Computed values

At the HSE level, CuAuZnGeTe4 [I-4, No. 82] (remark: doubtful) shows a theoretical smallest direct gap of 0.434 eV.